Computed values

We ran rev-vdW-DF2 on cyclo[C(CHCH)CCHCHCH] adsorbed on Rh(211) (remark: this method missed its lab check) and found that its formation energy ΔE_f with respect to gaseous CH₄ and H₂ is 6.07 eV.